DFT results

Within r2SCAN+rVV10, initially unpassivated nickel (100) surface with sulfur adsorbed to an areal density of 12.5 atoms/nm² (0.96 nm² surface cell) (remark: a rebuilt layer, which a real surface needn't reach; from a provisional projection; this coverage is unstable against its neighbours, or a lower structure was missed) is found to have a mean S-Ni ICOHP (added S bonded to 4 Ni) of -2.39 eV and a mean S-Ni bond order ICOBI (added S bonded to 4 Ni) of 0.36.